Calculated properties

Calculations on the reaction [Ce(C4H5O6)(H2O)6]³⁺ ⇌ [Ce(C4H4O6)(H2O)6]²⁺ + H⁺ in aqueous solution (ligand, in any protonation state: L-tartrate) with ωB97M-V/SMD//B3LYP-D4 with 12 explicit outer waters (remark: this method missed its lab check; the method's mean absolute error on like measurements is 1.6 log units) yield a pKa (25 °C) of -2.3 and a standard reaction free energy ΔG° at 25 °C of -13.1 kJ/mol. With r2SCAN-D4/SMD//B3LYP-D4 with no outer waters and a literature proton hydration energy, we obtain for the ionization equilibrium [Co(C10H13N2O8)(H2O)]⁻ ⇌ H⁺ + [Co(C10H12N2O8)(H2O)]²⁻ in water (ligand, in any protonation state: ethylenediaminetetraacetate) (remark: the same calculation in ωB97M-V/SMD missed its lab check; the method's mean absolute error on like measurements is 4.0 log units) a pKa (25 °C) of 2.9. With ωB97M-V/C-PCM//B3LYP-D4 with no outer waters and a literature proton hydration energy, we obtain for the dissociation of [Sc(C2H6O7P2)(H2O)5]⁺ into [Sc(C2H5O7P2)(H2O)4], H2O and H⁺ in water (ligand, in any protonation state: 1-hydroxyethane-1,1-diphosphonate) (remark: the same calculation in ωB97M-V/SMD missed its lab check) a pKa (25 °C) of -0.8. Calculations on [Ba(H2PO4)(H2O)7]⁺(aq) = [Ba(HPO4)(H2O)7](aq) + H⁺(aq) (ligand, in any protonation state: phosphate) with r2SCAN-D4/SMD//B3LYP-D4 with 12 explicit outer waters (remark: the same calculation in ωB97M-V/SMD missed its lab check; the method's mean absolute error on like measurements is 2.6 log units) yield a pKa (25 °C) of 4.5. Calculations on the aqueous acid–base equilibrium [Pd(C2O4)(H2O)2] ⇌ H⁺ + [Pd(C2O4)(OH)(H2O)]⁻ (ligand, in any protonation state: oxalate) with ωB97M-V/SMD//B3LYP-D4 with 12 explicit outer waters (remark: this method missed its lab check; the method's mean absolute error on like measurements is 1.6 log units) yield a pKa (25 °C) of 7.9 and a standard reaction free energy ΔG° at 25 °C of 45.2 kJ/mol. With DLPNO-CCSD(T)/CBS//B3LYP-D4 plus ωB97M-V/SMD solvation with no outer waters and a literature proton hydration energy, we obtain for the dissociation of [ScCl2(H2O)5]⁺ into [ScCl2(OH)(H2O)3], H2O and H⁺ in water (remark: the same calculation in ωB97M-V/SMD missed its lab check; the method's mean absolute error on like measurements is 4.4 log units) a pKa (25 °C) of 0.8.